Crystal  Space group  System  Method  Density of states within about 0.4 eV of the Fermi level [states/eV per atom]
Ta2W2Mo3P7  P3m1  neutral Ta interstitial, 56-atom cell  vdW-DF  0.407